Computed values

At the r²SCAN+rVV10 level, monoclinic Sb₂As₂Se₅I₂ (C2, #5) shows a calculated density of 5.17 g/cm3, a formation energy ΔEcp relative to the most competing phases of 70 meV per atom and an E_coh of 2.75 eV per atom.
At the optB86b-vdW level, monoclinic KNbB₂O₆ (Cm, #8) shows a calculated density of 2.99 g/cm3 and a formation energy ΔEcp relative to the most competing phases of 32 meV per atom.
At the DFT-r2SCAN level, cubic intermetallic CaHfRh₂ (Fm3̄m, #225) shows a calculated density of 9.87 g/cm3, a formation energy ΔEcp relative to the most competing phases of 133 meV per atom, an E_coh of 5.47 eV per atom and an electronic density of states at the Fermi level N(EF) of 0.33 per eV per atom.
According to DFT-r2SCAN, tetragonal LaOs₂Al₂B (lanthanum osmium aluminum boride) (P4/mmm, #123) has a calculated density of 9.58 g/cm3, a formation energy ΔEcp relative to the most competing phases of -33 meV per atom, an E_coh of 6.18 eV per atom and an electronic density of states at the Fermi level N(EF) of 0.31 per eV per atom.
At the r²SCAN+D4 level, rhombohedral (NO₂)BrF₆ (R3̄, #148) shows a calculated density of 2.99 g/cm3 and a formation energy ΔEcp relative to the most competing phases of 8 meV per atom.
According to DFT-r2SCAN, hexagonal ErScO₃ (erbium scandium oxide) (P6₃cm, #185) has a calculated density of 6.62 g/cm3 and a formation energy ΔEcp relative to the most competing phases of 30 meV per atom.
At the DFT-r2SCAN level, Cs2HfF6 (Fm-3m) shows a calculated density of 4.73 g/cm3 and an E_coh of 5.13 eV per atom.
According to DFT-r2SCAN, Cu has a calculated density of 9.22 g/cm3, a formation energy ΔEcp relative to the most competing phases of 0 meV per atom, an E_coh of 3.89 eV per atom and an electronic density of states at the Fermi level N(EF) of 0.28 per eV per atom. When Cu (Fm-3m) is measured, the density is 8.9 g/cm³ (fcc, 298 K) and the cohesive energy is 81 kcal/mol, or 3.51 eV per atom (fcc).
At the rev-vdW-DF2 level, tetragonal TiSiAs (P4/nmm, #129) shows a calculated density of 5.31 g/cm3, a formation energy ΔEcp relative to the most competing phases of -5 meV per atom and an electronic density of states at the Fermi level N(EF) of 0.38 per eV per atom.
At the DFT-r2SCAN level, rhombohedral RbIO₃ (R3m, #160) shows a calculated density of 4.62 g/cm3 and an E_coh of 3.11 eV per atom. Measurements on RbIO3 (R3m) find a density of 4.56 g/cm³.
At the DFT-r2SCAN level, tetragonal intermetallic MnRuAl₂ (P4/mmm, #123) shows a calculated density of 6.38 g/cm3, a formation energy ΔEcp relative to the most competing phases of 4 meV per atom, an E_coh of 4.75 eV per atom and an electronic density of states at the Fermi level N(EF) of 0.23 per eV per atom.
At the DFT-r2SCAN level, PbCd5Ti7O20 (P1) shows a calculated density of 6.26 g/cm3, a formation energy ΔEcp relative to the most competing phases of 75 meV per atom and an E_coh of 5.51 eV per atom.
According to DFT-r2SCAN, monoclinic intermetallic Sr₅Au₄ (P2₁/c, #14) has a calculated density of 7.20 g/cm3, a formation energy ΔEcp relative to the most competing phases of -1 meV per atom, an E_coh of 3.27 eV per atom and an electronic density of states at the Fermi level N(EF) of 0.52 per eV per atom.
At the r²SCAN+rVV10 level, tetragonal CrO₂F₂ (P4̄2₁m, #113) shows a calculated density of 2.92 g/cm3, a formation energy ΔEcp relative to the most competing phases of 101 meV per atom and an E_coh of 4.28 eV per atom.
At the r²SCAN+rVV10 level, orthorhombic La₃P₂ (lanthanum phosphide) (Immm, #71) shows a calculated density of 5.02 g/cm3, a formation energy ΔEcp relative to the most competing phases of 64 meV per atom, an E_coh of 5.36 eV per atom and an electronic density of states at the Fermi level N(EF) of 0.72 per eV per atom.
At the r²SCAN+rVV10 level, rhombohedral Ra₃SnS₄ (radium tin sulfide) (R3m, #160) shows a calculated density of 5.69 g/cm3, a formation energy ΔEcp relative to the most competing phases of 5 meV per atom and an E_coh of 4.47 eV per atom.
According to r²SCAN+rVV10, cubic LiMnSb (lithium manganese antimonide) (F4̄3m, #216) has a calculated density of 4.60 g/cm3, a formation energy ΔEcp relative to the most competing phases of 67 meV per atom and an E_coh of 3.06 eV per atom.
According to DFT-r2SCAN, rhombohedral intermetallic Sr₆PdPt (R3̄, #148) has a calculated density of 3.98 g/cm3, a formation energy ΔEcp relative to the most competing phases of 9 meV per atom, an E_coh of 3.03 eV per atom and an electronic density of states at the Fermi level N(EF) of 0.67 per eV per atom.
According to r²SCAN+D4, tetragonal SbBr₂ (P4/nbm, #125) has a calculated density of 4.85 g/cm3.
According to r²SCAN+rVV10, CaBeI4 (Cmcm) has a calculated density of 4.21 g/cm3 and an E_coh of 3.17 eV per atom.
At the DFT-r2SCAN level, trigonal Pt₂InS₃ (platinum indium sulfide) (P3̄m1, #164) shows a calculated density of 8.53 g/cm3, a formation energy ΔEcp relative to the most competing phases of 95 meV per atom, an E_coh of 4.30 eV per atom and an electronic density of states at the Fermi level N(EF) of 0.26 per eV per atom.
According to DFT-r2SCAN, MgTi2NH (P3m1) has a calculated density of 3.77 g/cm3, an E_coh of 4.51 eV per atom and an electronic density of states at the Fermi level N(EF) of 0.501 per eV per atom.
At the r²SCAN+rVV10 level, K4BeSb2 (R-3m) shows a calculated density of 2.44 g/cm3, a formation energy ΔEcp relative to the most competing phases of 0 meV per atom and an E_coh of 2.36 eV per atom.
At the DFT-r2SCAN level, rhombohedral NaCd₃SbO₆ (R3̄c, #167) shows a calculated density of 6.54 g/cm3, a formation energy ΔEcp relative to the most competing phases of 81 meV per atom and an E_coh of 3.59 eV per atom.